DFT results

With r2SCAN+rVV10 with HSE06 band edges, we obtain for Ga on Ge's site in GeO (Pca21) (in the growth that favours it most) (remark: further charges may be stable) a midgap formation energy of 0.77 eV.